First-principles data

WC run on CsS in Immm finished: theoretical lowest direct band-gap energy E_dir = 1.978 eV
HSE run on orthorhombic Au1 Cl1 Cs2 in Cmcm, No. 63, +2.4% biaxial strain in the (001) plane, other dimensions held finished: theoretical lowest direct band-gap energy E_dir = 0.956 eV, ΔE vs. the undeformed cell = 3.887 meV atom⁻¹, average in-plane stress (tensile positive) = 0.559 GPa
r²SCAN run on monoclinic Ba2 Cl2 Hg1 O2 in C2/m, No. 12, on the lattice of Sr2HgO2Cl2 finished: theoretical lowest direct band-gap energy E_dir = 4.415 eV
HSE run on orthorhombic Mg2 Ra1 S2 Te1 in Immm, No. 71, on the lattice of RaMg2SeS2 finished: theoretical lowest direct band-gap energy E_dir = 2.156 eV
HSE run on trigonal Br1 O6 Pd1 Rb1 in P312, No. 149 finished: theoretical lowest direct band-gap energy E_dir = 3.220 eV
r2SCANh run on CsCl-type BaTe, at 6 GPa finished: theoretical lowest direct band-gap energy E_dir = 1.665 eV
DD-PBE0 run on tetragonal Bi1 F4 Tl1 in P4/mmm, No. 123 finished: theoretical lowest direct band-gap energy E_dir = 6.205 eV
HSE run on orthorhombic F2 La1 S2 Sb1 in Pmn21, No. 31, +0.75% biaxial strain in the (001) plane finished: theoretical lowest direct band-gap energy E_dir = 2.539 eV
r2SCAN+D3(BJ) run on Sc4SSeTe4 in Pm finished: theoretical lowest direct band-gap energy E_dir = 0.954 eV
HISS run on monoclinic Pb5 Se7 in C2/m, No. 12, on the lattice of Sn5Se7 (remark: doubtful) finished: theoretical lowest direct band-gap energy E_dir = 0.285 eV
GW (G0W0 from r2SCAN) run on pyrite PtN2, +1.6% biaxial strain in the (001) plane finished: theoretical lowest direct band-gap energy E_dir = 1.982 eV
r²SCAN run on trigonal C1 Mg1 O3 in P321, No. 150, +2% uniaxial strain along [0001], other dimensions held finished: theoretical lowest direct band-gap energy E_dir = 5.920 eV